{"formula": "alpha-quartz SiO₂", "sg": "P3₂21", "case": "missing Si atom neighboring interstitial H, M_tot = 0 μ_B at q = -1, M_tot = 1 μ_B at q = -2", "xc": "r²SCAN", "remark": "a lower electronic state was found; one charge is never the lowest (negative U); one vibration describes it poorly; from an extrapolated curve; such values missed their lab check", "Huang–Rhys factor for lattice relaxation after the charge-state change -1 → -2, evaluated in charge state -2": 140}
{"formula": "GaAs", "case": "Si substituting for As neighboring a missing As atom, total magnetic moment 1 μB for q = -1 and 0 μB for q = -2, metastable configuration at q = -1", "xc": "HISS", "remark": "one charge is never the lowest (negative U); the pair isn't bound at some charges; one vibration describes it poorly; such values missed their lab check", "Huang–Rhys factor for lattice relaxation after the charge-state change -2 → -1, evaluated in charge state -1": 69, "effective phonon energy ħΩ in charge state -1, along the -1/-2 configuration coordinate [meV]": 11, "Huang–Rhys factor for lattice relaxation after the charge-state change -1 → -2, evaluated in charge state -2": 42, "effective phonon energy ħΩ in charge state -2, along the -1/-2 configuration coordinate [meV]": 13, "emission bandwidth at 0 K for hole capture by a center of charge -2 [eV]": 0.11}
{"formula": "HfZrO₄", "sg": "Pc", "case": "missing Hf atom, M_tot = 0 μ_B at q = 0, M_tot = 1 μ_B at q = -1", "xc": "HISS", "remark": "the same atoms are lower as another defect; a lower electronic state was found; one vibration describes it poorly; such values missed their lab check", "Huang–Rhys factor for lattice relaxation after the charge-state change -1 → 0, evaluated in charge state 0": 32, "effective phonon energy ħΩ in charge state 0, along the 0/-1 configuration coordinate [meV]": 96, "Huang–Rhys factor for lattice relaxation after the charge-state change 0 → -1, evaluated in charge state -1": 120, "effective phonon energy ħΩ in charge state -1, along the 0/-1 configuration coordinate [meV]": 34}
{"formula": "θ-Al₂O₃", "case": "missing Al atom, 4-coordinate Al site, mean Al–O bond length 1.77 Å, spin-only moments 2 μB (charge +1) and 3 μB (charge 0)", "xc": "DD-r2SCAN", "remark": "the spin is unsure; one vibration describes it poorly; such values missed their lab check", "Huang–Rhys factor for lattice relaxation after the charge-state change 0 → +1, evaluated in charge state +1": 11, "effective phonon energy ħΩ in charge state +1, along the +1/0 configuration coordinate [meV]": 163, "effective phonon energy ħΩ in charge state 0, along the +1/0 configuration coordinate [meV]": 47}
{"formula": "beta-Ga₂O₃", "case": "Na substituting for Ga, 6-coordinate Ga site, mean Ga–O bond length 2.00 Å, spin-only moments 0 μB (charge 0) and 1 μB (charge -1)", "xc": "HISS", "remark": "a lower electronic state was found; one vibration describes it poorly; such values missed their lab check", "Huang–Rhys factor for lattice relaxation after the charge-state change -1 → 0, evaluated in charge state 0": 34, "effective phonon energy ħΩ in charge state 0, along the 0/-1 configuration coordinate [meV]": 99, "effective phonon energy ħΩ in charge state -1, along the 0/-1 configuration coordinate [meV]": 39}
{"formula": "4H-SiC", "case": "Ge substituting for Si neighboring interstitial H, Si site with quasi-cubic stacking, spin magnetic moments of 0 μB in the +1 charge state and 1 μB in the 0 charge state, with the +1 state in a metastable atomic configuration", "xc": "HISS", "remark": "one charge is never the lowest (negative U); one vibration describes it poorly; from an extrapolated curve; such values missed their lab check", "Huang–Rhys factor for lattice relaxation after the charge-state change +1 → 0, evaluated in charge state 0": 21}
{"formula": "Si", "case": "As on a lattice site neighboring As on a lattice site, M_tot = 1 μ_B at q = +1, M_tot = 0 μ_B at q = 0", "xc": "r²SCAN", "remark": "it has rearranged away from the named sites; the pair isn't bound at some charges; one vibration describes it poorly; such values missed their lab check", "Huang–Rhys factor for lattice relaxation after the charge-state change 0 → +1, evaluated in charge state +1": 48, "effective phonon energy ħΩ in charge state +1, along the +1/0 configuration coordinate [meV]": 14, "Huang–Rhys factor for lattice relaxation after the charge-state change +1 → 0, evaluated in charge state 0": 1.6, "effective phonon energy ħΩ in charge state 0, along the +1/0 configuration coordinate [meV]": 9}
{"formula": "wurtzite GaN", "sg": "P63mc", "case": "F on N's site next to Ge on Ga's site, net spin 0 μB at charge +3 and 1 μB at charge +2", "xc": "HSE06", "remark": "one charge is never the lowest (negative U); the pair isn't bound at some charges; one vibration describes it poorly; such values missed their lab check", "Huang–Rhys factor for lattice relaxation after the charge-state change +2 → +3, evaluated in charge state +3": 39, "effective phonon energy ħΩ in charge state +3, along the +3/+2 configuration coordinate [meV]": 35, "effective phonon energy ħΩ in charge state +2, along the +3/+2 configuration coordinate [meV]": 32}
{"formula": "tetragonal GeO₂", "case": "N substituting for O, M_tot = 0 μ_B at q = +3, M_tot = 1 μ_B at q = +2", "xc": "HSE06", "remark": "it has rearranged away from the named sites; one charge is never the lowest (negative U); the same atoms are lower as another defect; a lower electronic state was found; one vibration describes it poorly; from an extrapolated curve; such values missed their lab check", "Huang–Rhys factor for lattice relaxation after the charge-state change +3 → +2, evaluated in charge state +2": 120}
{"formula": "wurtzite ZnO", "sg": "P63mc", "case": "Te on O's site, net spin 0 μB at charge +6 and 1 μB at charge +5", "xc": "r²SCAN", "remark": "the same atoms are lower as another defect; it has rearranged away from the named sites; one charge is never the lowest (negative U); an unsure charge correction; one vibration describes it poorly; from an extrapolated curve; such values missed their lab check", "Huang–Rhys factor for lattice relaxation after the charge-state change +5 → +6, evaluated in charge state +6": 100, "Huang–Rhys factor for lattice relaxation after the charge-state change +6 → +5, evaluated in charge state +5": 100}
{"formula": "monoclinic HfO₂", "sg": "P2₁/c", "case": "Ta substituting for Hf neighboring interstitial H, total magnetic moment 1 μB for q = +1 and 0 μB for q = 0, metastable configuration at q = +1", "xc": "DD-r2SCAN", "remark": "one charge is never the lowest (negative U); a lower electronic state was found; one vibration describes it poorly; such values missed their lab check", "Huang–Rhys factor for lattice relaxation after the charge-state change 0 → +1, evaluated in charge state +1": 26, "effective phonon energy ħΩ in charge state +1, along the +1/0 configuration coordinate [meV]": 87, "Huang–Rhys factor for lattice relaxation after the charge-state change +1 → 0, evaluated in charge state 0": 48, "effective phonon energy ħΩ in charge state 0, along the +1/0 configuration coordinate [meV]": 71}
{"formula": "zinc-blende GaP", "sg": "F-43m", "case": "Cl on P's site, net spin 1 μB at charge +1 and 0 μB at charge 0", "xc": "r²SCAN", "remark": "one charge is never the lowest (negative U); one vibration describes it poorly; from an extrapolated curve; such values missed their lab check", "Huang–Rhys factor for lattice relaxation after the charge-state change 0 → +1, evaluated in charge state +1": 100}
{"formula": "InGaZnO4", "sg": "P2/m", "case": "interstitial O next to interstitial O, with its cations ordered, net spin 1 μB at charge +1 and 0 μB at charge 0", "xc": "HISS", "remark": "one charge is never the lowest (negative U); the pair isn't bound at some charges; one vibration describes it poorly; such values missed their lab check", "Huang–Rhys factor for lattice relaxation after the charge-state change 0 → +1, evaluated in charge state +1": 57, "effective phonon energy ħΩ in charge state +1, along the +1/0 configuration coordinate [meV]": 21, "Huang–Rhys factor for lattice relaxation after the charge-state change +1 → 0, evaluated in charge state 0": 55, "effective phonon energy ħΩ in charge state 0, along the +1/0 configuration coordinate [meV]": 35, "emission FWHM at 0 K for electron capture in charge state +1 [eV]": 0.42}
{"formula": "C", "sg": "Fd3̄m", "case": "Si on a lattice site neighboring interstitial H, total magnetic moment 0 μB for q = +1 and 1 μB for q = 0, metastable configuration at q = +1", "xc": "DD-r2SCAN", "remark": "the pair isn't bound at some charges; one vibration describes it poorly; such values missed their lab check", "Huang–Rhys factor for lattice relaxation after the charge-state change 0 → +1, evaluated in charge state +1": 4.3, "effective phonon energy ħΩ in charge state +1, along the +1/0 configuration coordinate [meV]": 139, "Huang–Rhys factor for lattice relaxation after the charge-state change +1 → 0, evaluated in charge state 0": 17, "effective phonon energy ħΩ in charge state 0, along the +1/0 configuration coordinate [meV]": 133, "emission bandwidth at 0 K for hole capture by a center of charge 0 [eV]": 0.18}
{"formula": "GaSb", "case": "missing Sb atom, M_tot = 0 μ_B at q = +1, M_tot = 1 μ_B at q = 0", "xc": "HSE06", "remark": "one charge is never the lowest (negative U); one vibration describes it poorly; such values missed their lab check", "Huang–Rhys factor for lattice relaxation after the charge-state change 0 → +1, evaluated in charge state +1": 39, "effective phonon energy ħΩ in charge state +1, along the +1/0 configuration coordinate [meV]": 10, "Huang–Rhys factor for lattice relaxation after the charge-state change +1 → 0, evaluated in charge state 0": 33, "effective phonon energy ħΩ in charge state 0, along the +1/0 configuration coordinate [meV]": 9}
{"formula": "bixbyite In₂O₃", "case": "Te substituting for O, total magnetic moment 0 μB for q = +6 and 1 μB for q = +5, metastable configuration at q = +6", "xc": "r²SCAN", "remark": "it has rearranged away from the named sites; a lower state was found; one charge is never the lowest (negative U); an unsure charge correction; one vibration describes it poorly; from an extrapolated curve; such values missed their lab check", "Huang–Rhys factor for lattice relaxation after the charge-state change +6 → +5, evaluated in charge state +5": 56}
{"formula": "hexagonal BN", "case": "Si substituting for B, M_tot = 0 μ_B at q = +1, M_tot = 1 μ_B at q = 0", "xc": "HSE06", "remark": "one vibration describes it poorly; such values missed their lab check", "Huang–Rhys factor for lattice relaxation after the charge-state change 0 → +1, evaluated in charge state +1": 41, "effective phonon energy ħΩ in charge state +1, along the +1/0 configuration coordinate [meV]": 43, "effective phonon energy ħΩ in charge state 0, along the +1/0 configuration coordinate [meV]": 26, "emission bandwidth at 0 K for hole capture by a center of charge 0 [eV]": 0.45}